Calculated properties

At the HSE06 with spin-orbit coupling level, AsInSe (space group Pnma) shows an E_inv (HSE06, negative for inverted bands) of 1.68 eV, an energy gap E_g from HSE06 with spin-orbit interaction of 1.16 eV and a HSE06 topological band gap of 0.00 eV.
According to HSE06 with spin-orbit coupling, Sb2Se (space group P-3m1) has an E_inv (HSE06, negative for inverted bands) of -1.09 eV.
According to HSE06 with spin-orbit coupling, GeInTe (space group R-3m) has an E_inv (HSE06, negative for inverted bands) of -0.32 eV, an energy gap E_g from HSE06 with spin-orbit interaction of 0.02 eV and a HSE06 topological band gap of 0.02 eV.
According to HSE06 with spin-orbit coupling, Sb2SiTe4 (space group R-3m) has an E_inv (HSE06, negative for inverted bands) of -0.11 eV, an energy gap E_g from HSE06 with spin-orbit interaction of 0.00 eV and a HSE06 topological band gap of 0.00 eV.
According to HSE06 with spin-orbit coupling, SSb2 (space group P-3m1) has an E_inv (HSE06, negative for inverted bands) of -1.23 eV, an energy gap E_g from HSE06 with spin-orbit interaction of 0.00 eV and a HSE06 topological band gap of 0.00 eV.
At the HSE06 with spin-orbit coupling level, 1T-zirconium disulphide (space group P-3m1) shows an E_inv (HSE06, negative for inverted bands) of 2.35 eV, an energy gap E_g from HSE06 with spin-orbit interaction of 1.55 eV and a HSE06 topological band gap of 0.00 eV.
According to HSE06 with spin-orbit coupling, BiClO2Sr (space group Cmcm) has an E_inv (HSE06, negative for inverted bands) of 4.82 eV, an energy gap E_g from HSE06 with spin-orbit interaction of 4.20 eV and a HSE06 topological band gap of 0.00 eV.